Simulation summary

| Crystal | Space group | System | Method | Average volume per atom [A^3/atom] |
|---|---|---|---|---|
| Mg5Zn | Amm2 | +3% (100) biaxial strain | DFT (PBEsol) | 21.6 |
| Hg2Zn3Se3Te2 | R3m | - | Stillinger-Weber (force field) | 26.8 |